DFT results

Within r2SCAN+U, Fe5O7F3 [No. 31] is found to have an energy separation to the next valence band of the same spin of 0.06 eV.